Within r²SCAN, the Zr6NiAl2 (21-30) surface (P-62m) (without spin polarization) is found to have a specific surface energy of 1.89 J m⁻².
Within r²SCAN, the (10-10) surface of NaLa12Ag3Ge4S28 (P3) is found to have a specific surface energy of 0.65 J m⁻².
Within r²SCAN, the Y3PtGe2 (201) surface (Pnma) is found to have a specific surface energy of 1.21 J m⁻².
Within GGA-PBEsol, the Hf4NiGa (102) surface (P4/mcc) (without spin polarization) is found to have a specific surface energy of 2.12 J m⁻².
Within r²SCAN, the Zr2TaGe2 (221) surface (P4/mbm) is found to have a specific surface energy of 2.03 J m⁻².
Within GGA-PBEsol, the (331) surface of Co7NiSi16 (Fm-3m) (no spin) is found to have a specific surface energy of 1.93 J m⁻².
Within r²SCAN, the (311) surface of Ni3O4 (Fd-3m) is found to have a specific surface energy of 1.42 J m⁻².
Within r²SCAN, the Ti5VC6 (131) surface (C2/m) is found to have a specific surface energy of 1.63 J m⁻².